HSE run on Y3CuGeSe7 [No. 173] finished: ΔEf = -1.47 eV/atom
r²SCAN run on CuGaSe2 [P-4m2] finished: magnetic moment = 0.00 μB per atom
r2SCAN+U run on Cr2HF7 [No. 109] finished: magnetic moment = 0.00 μB per atom
r2SCAN+U run on Ba3MnNbO7 [No. 107] (remark: the magnetic order is undecided) finished: magnetic moment = 0.32 μB per atom
HSE run on paraelectric LiNbO3 [R-3c] finished: calculated electronic band gap = 3.99 eV [experiment: LiNbO3 (R3c): band gap 4.19 eV (ultraviolet reflectivity)]
GGA-PBE run on Li3VS4 [No. 215] finished: crystallographic density Dx = 1.56 g cm⁻³, crystal binding energy relative to isolated atoms = 3.94 eV/atom
a learned potential, Reuss's bound at 300 K, on a structure that the potential relaxed and DFT didn't run on AgGaI4 [No. 82] finished: bulk modulus in the Reuss approximation at 300 K computed with a machine-learned force field = 10.2 GPa
r2SCAN linear response, mean field run on praseodymium chromate(V) [No. 141] finished: mean-field Néel temperature T_N from linear-response theory = 41 K
r²SCAN run on Mn7Rh3 [No. 38] finished: magnetic moment = 0.42 μB per atom
r2SCAN+U run on manganese(II) tellurite [No. 9] finished: maximum altermagnetic splitting ΔE_max = 0.63 eV, mean altermagnetic spin-splitting energy ⟨ΔE⟩ = 0.111 eV, altermagnetic (AM) stabilisation energy ΔE = min(E_non-AM) − min(EAM) = 3.2 meV per magnetic atom
r²SCAN run on CsIrSn4 [No. 140] finished: crystallographic density Dx = 6.87 g cm⁻³, crystal binding energy relative to isolated atoms = 3.72 eV/atom, total DOS at the Fermi energy = 0.17 per eV per atom
GGA-PBE run on TiHgB [Cmcm] finished: ΔEf = -0.46 eV/atom
r²SCAN run on MgV2B6 [No. 166] finished: incompressibility = 244 GPa
r2SCAN+rVV10 run on Tl3TaSe4 [I-43m] finished: modulus of rigidity = 8 GPa, Young's modulus (Y) = 21 GPa
r²SCAN run on ScB2C [No. 55] finished: incompressibility = 200 GPa
r²SCAN run on Mg3Ni2Cu3Sb3 [No. 156] finished: ΔEf = -0.16 eV/atom